CN* → C* + N* on Ru(10-11) was studied in rev-vdW-DF2 (remark: this method missed its lab check), where its reaction barrier measured from the adsorbed reactant equals 1.18 eV.
Within r2SCAN+rVV10//rev-vdW-DF2, MoOCl4(ads) → MoCl4(ads) + O(ads) on Mo(110) at a CH3 precoverage of 7.1 nm⁻² (1.12 nm² cell) (remark: the same calculation in rev-vdW-DF2 missed its lab check on clean surfaces' barriers; the layer rearranges into a higher form than its reference, and a lower one may exist; the barrier may be too high, as the path starts above the reactants' lowest state) is found to have a reaction barrier measured from the adsorbed reactant of 0.83 eV.